Computed values

1. Sn4CuRu (Fmmm), Pb_Sn defect, substituted fraction x = 1/16: SOGGA DOS near E_F (about ±0.4 eV) 0.395 states/eV per atom
2. BiTeCl (P63mc), nanosheet, 2L: rev-vdW-DF2 (remark: doubtful) CBM depth below vacuum 4.2 eV
3. AgPd6Fe2 (C2/m): GGA-PBEsol B_0 184 GPa
4. ZnCdSi2As4 (I-4): GGA-PBEsol harmonic average of the effective mass of holes over crystal directions 0.150 m_0, mixing enthalpy with respect to I-42d ZnSiAs2 and I-42d CdSiAs2 9.119 meV atom⁻¹, G_H 37.52 GPa, E_VRH 95.70 GPa, frequency of the highest optical mode at Γ in the computed cell 389.6 1/cm, Poisson's ratio (Voigt–Reuss–Hill average) 0.275
5. ZnMg6O7 (I4/mmm): MACE-MPA-0 (machine-learned potential) enthalpy of formation -2.6 eV per atom
6. PdNi5CoSb (I212121): r²SCAN volumetric mass density 9.797 g cm⁻³, ⟨d_NN⟩ 2.479 Å, cell parameter a 5.194 Å, b 5.226 Å, c lattice constant 14.50 Å, mean Ni–neighbor distance (12 nearest neighbors) 2.589 Å
7. CdYCsBr6(11-20) slab (P312), 7.2 Å slab: r²SCAN specific surface energy 0.1 J m-2
8. In2Ti5N3 (R-3m): r²SCAN DOS near E_F (about ±0.4 eV) 0.507 states/eV per atom
9. Ag2Na4I5Cl (C2/m): MACE-MPA-0 (machine-learned potential) (remark: doubtful: the cell and its end members may not have kept one structure) mixing enthalpy with respect to Immm Na2AgCl3 and Immm Na2AgI3 0.120 meV atom⁻¹
10. NiCoHf2Si4 (Pm): LDA DOS near E_F (about ±0.4 eV) 0.352 states/eV per atom
11. AlFe3Ge(10-11) slab (R-3m), 16.8 Å slab: r²SCAN (remark: doubtful) specific surface energy 1.8 J m-2
12. PdMg11Ca (C2/m), Cd_Mg defect (next to 10 Mg), dopant: Cd, 9.09%: LDA (VWN) DOS near E_F (about ±0.4 eV) 0.470 states/eV per atom